DFT results

Crystal, Symmetry, System, Theory, Remark, Result
monoclinic AuIr9Zr8Sc2Sb10, Cm, -, r²SCAN+rVV10, -, B0 156 GPa
monoclinic tungsten(VI) oxide(100) slab, P2_1/c, -, r²SCAN, may be polar, surface energy γ 2.27 J/m^2
triclinic Ni9O10, P-1, -, Boltzmann equation in r²SCAN+U, without scattering by spins, "r2SCAN+U Boltzmann-transport phonon thermal conductivity anisotropy factor (highest/lowest direction) at T = 300 K 1.28; smallest principal value of the lattice thermal conductivity tensor at 300 K from the Boltzmann transport equation with r²SCAN+U 10.48 W m-1 K-1; isotropically averaged lattice contribution to the thermal conductivity at 300 K (DFT+U, r2SCAN functional) 12.21 W m-1 K-1"
hexagonal ScRbO2, P6_3/mmc, temperature: 300, Boltzmann equation in the hybrid HSE06, -, "direction-averaged lattice thermal conductivity κ_lat at 300 K from the HSE06 phonon BTE 8.50 W m-1 K-1; smallest eigenvalue of the HSE06 κl tensor at 300 K 6.66 W m-1 K-1; κL,max/κL,min (HSE06, 300 K) 1.4; mean relative phonon linewidth at 300 K (HSE06) 2.6 %; relative coherence contribution to the lattice thermal conductivity at 300 K (BTE, HSE06) 2.54 %"
cubic radium bromide, Fm-3m, -, HSE06, -, calculated smallest valence-to-conduction band separation at the same k-point 5.54 eV
trigonal Al3CuIr, P3m1, -, r²SCAN, -, mass density 7.36 g/cm3; signed distance to the hull of all other phases (positive above) -18 meV/atom; cohesive energy per atom 5.02 eV/atom; density of states at the Fermi energy 0.19 per eV per atom
rhombohedral SnGeTeS, R3m, -, HSE06 with spin-orbit coupling, -, linear spin-splitting coefficient at the conduction band minimum (HSE06) 1.22 eV Å; overall single-axis fraction of the CBM spin texture (HSE06) 41 %; Eg^dir − Eg (HSE06+SOC) 0.14 eV; HSE06 overall share of valence-band-edge spins along a single axis 50 %; valley splitting at the valence band maximum (HSE06) 0.000 meV
tetragonal Na2KPO4, P-42_1c, -, r²SCAN, -, hydrostatic piezoelectric charge coefficient 0.0 pC/N; largest shear piezoelectric strain constant 6.0 pC/N; largest squared coupling factor of the thickness-shear mode 0.6 %
AgIn, Cmcm, -, r²SCAN+rVV10, -, average volume per atom 20.5 A^3/atom
HfP2O6, P21, -, r²SCAN, without LO-TO splitting, highest-frequency Γ mode without LO–TO splitting 1229 1/cm
trigonal Hf8Ga7N8S2Cl4, P-3, "wavelength: 633, thickness: 10", r²SCAN+rVV10, -, plasma energy (minimum over polarisation directions) 0.05 eV; ratio of the two largest principal plasma energies (smaller/larger) 1; width of the transparency window above the lowest plasmon 0.45 eV; optical reflectance for 633 nm light 70 %; localised surface plasmon Q factor (−ε1/ε2) for 633 nm light 1.83; lightness L* 86
ZnAl2GeSb4, I-42m, "temperature: 300, mass of: Al, mass: 112.4", "Boltzmann equation in r²SCAN, with Al's mass set to 112.4", -, "relative coherence contribution to the lattice thermal conductivity at 300 K (BTE, r2SCAN, one element's mass changed) 0.56 %; four-phonon contribution to the total scattering rate of heat-carrying phonons at 300 K with one element's mass modified (BTE, r2SCAN) 12.2 %; phonon mean free path at 50% cumulative lattice thermal conductivity at 300 K (BTE, r2SCAN, one element's mass changed) 257.5 nm; a-axis lattice thermal conductivity κ_lat at 300 K with mass substitution on one element (r2SCAN, phonon BTE) 18.48 W m-1 K-1; b-direction κph at 300 K from the Peierls–Boltzmann equation at the r²SCAN level, with one element assigned a different atomic mass 18.48 W m-1 K-1; c-axis lattice thermal conductivity at 300 K from the Boltzmann transport equation in r2SCAN with the atomic mass of one element altered 17.99 W m-1 K-1"
Th3Sb4, I-43d, -, r²SCANh, -, net spin moment 0.00 Bohr magnetons per atom
orthorhombic Re2BaSi2, Fddd, -, r²SCAN, -, average volume per atom 21.4 A^3/atom
cubic PtBa2Te, Fm-3m, "temperature: 600, bands: hse06, carriers: electrons, doping: 19", strained cells' stresses (r²SCAN+rVV10), -, longitudinal elastic constant cl (input to AMSET) 62 GPa
hexagonal Nb9Ag8S17F, P6_3mc, -, HSE06, -, calculated band gap Eg 0.23 eV